Calculated properties

| Compound | Symmetry | System | Theory | Result |
|---|---|---|---|---|
| RbN<sub>2</sub> | I4/mmm | on the lattice of CsN2 | DFT (PBE) | density of states within about 0.2 eV of the Fermi level 0.990 states/eV per atom; mean Fermi velocity 2.322 10⁵ m/s |
| TiW<sub>4</sub>Ru<sub>5</sub> | P4/mmm | - | revTPSS | density of states within about 0.2 eV of the Fermi level 0.839 states/eV per atom |
| HfNb4N5 | I4/mmm | - | DFT (PBE) | density of states within about 0.2 eV of the Fermi level 0.375 states/eV per atom |
| Si<sub>2</sub>C<sub>3</sub> | R3m | at 9 GPa | DFT (PBE) | density of states within about 0.2 eV of the Fermi level 0.059 states/eV per atom |
| MnFe<sub>3</sub>Co<sub>2</sub>Ni<sub>2</sub> | Fmmm | +2% biaxial strain in the (001) plane, other dimensions held | DFT (PBE) | density of states within about 0.2 eV of the Fermi level 0.990 states/eV per atom; spin polarisation near the Fermi level -66.78 %; largest spin moment on one atom 3.181 μB; mean in-plane stress, positive in tension 7.546 GPa |
| Ti2MoN3 | Immm | at 4 GPa | DFT (PBEsol) | density of states within about 0.2 eV of the Fermi level 0.447 states/eV per atom |
| TaWSe<sub>2</sub>Te<sub>2</sub> | P3m1 | - | DFT (PBE) | density of states within about 0.2 eV of the Fermi level 0.504 states/eV per atom |
| Ir<sub>2</sub>Pd<sub>3</sub> | Immm | +3.6% shear strain between [001] and [100] | DFT (PBEsol) | density of states within about 0.2 eV of the Fermi level 1.338 states/eV per atom; energy relative to the unstrained cell 4.714 meV/atom; shear stress 2.923 GPa |
| PbGeSe<sub>3</sub> | R3m | - | DFT-LDA | density of states within about 0.2 eV of the Fermi level 0.465 states/eV per atom |
| B2 AuZn | Pm-3m | at 15 GPa | r²SCAN+SOC | density of states within about 0.2 eV of the Fermi level 0.215 states/eV per atom; mean Fermi velocity 15.11 10⁵ m/s |
| VSn<sub>2</sub>Se<sub>6</sub> | P-3m1 | - | DFT (PBE) | density of states within about 0.2 eV of the Fermi level 0.357 states/eV per atom; spin polarisation near the Fermi level 68.72 %; largest spin moment on one atom 1.815 μB |
| InAuSb<sub>2</sub> | P3m1 | - | r2SCAN meta-GGA | density of states within about 0.2 eV of the Fermi level 0.523 states/eV per atom; mean Fermi velocity 6.530 10⁵ m/s |
| GeSiCSn | Cm | - | DFT-LDA | density of states within about 0.2 eV of the Fermi level 0.309 states/eV per atom |
| Ta2WGe6 | C222 | on the lattice of V2WGe6 | DFT-LDA | density of states within about 0.2 eV of the Fermi level 0.268 states/eV per atom |
| Li<sub>2</sub>AuSb | F-43m | on the lattice of Li2AgSb | DFT (PBEsol) | density of states within about 0.2 eV of the Fermi level 0.082 states/eV per atom |
| Sr<sub>2</sub>Ti<sub>2</sub>Sb<sub>2</sub>OF<sub>2</sub> | I4/mmm | - | DFT (PBE) | density of states within about 0.2 eV of the Fermi level 0.398 states/eV per atom |